compound, space group, theory, result
ReS₄W, P1̄, rVV10, average volume per atom 19.2 A^3/atom
CuIn₂Te₄, P4̄2m, DFT-HSE06, mean density of states in a window of roughly ±0.4 eV centred on EF 0.511 states/eV per atom